{"formula": "NbRh₂Pt", "sg": "No. 123", "case": "point defect Ti_{Nb}, substitution level 1/8", "xc": "HSE06 hybrid DFT", "substitution energy [eV]": -0.81}